DFT results

Task: estimate the CCSD(T) with measured sublimation enthalpies result for the reaction Rh(CH2CHCHCH2)Cp(g) + 25/2 H2(g) → Rh(s) + 9 CH4(g).
Answer: enthalpy change of the reaction at 298 K -9.66 eV

Task: estimate the ωB97M-V with measured sublimation enthalpies result for the reaction Ru(acac)2(CO)2(g) + 2 CH3CH2OH(g) → Ru(s) + 2 CH3CHO(g) + 9/2 C2H4(g) + 3 CO2(g) (acac: acetylacetonate) (remark: this method missed its lab check).
Answer: enthalpy change of the reaction at 298 K 2.87 eV

Q: What does CCSD(T) with measured sublimation enthalpies and rev-vdW-DF2's formation energy of the solid give for the reaction MoF6(g) + 7 SiHCl3(g) → MoSi2(s) + 7/2 SiCl4(g) + 3/2 SiF4(g) + 7 HCl(g)?
A: The enthalpy change of the reaction at 298 K is -5.51 eV.

Task: estimate the ωB97M(2) with measured sublimation enthalpies result for the reaction MoO2(acac)2(g) + Zn(C2H5)2(g) → Mo(s) + Zn(g) + CHCCCH(g) + 2 C2H4(g) + 6 CO(g) + 7 H2(g) (acac: acetylacetonate) (remark: the same calculation in ωB97M-V missed its lab check).
Answer: enthalpy change of the reaction at 298 K 13.30 eV

Q: What does ωB97M-V with measured sublimation enthalpies and rev-vdW-DF2's formation energy of the solid give for the reaction Ti(CH3)Cl3(g) + 2 SiCl4(g) + 6 H2(g) → TiSi2(s) + CH4(g) + 11 HCl(g) (remark: this method missed its lab check)?
A: The enthalpy change of the reaction at 298 K is 6.52 eV.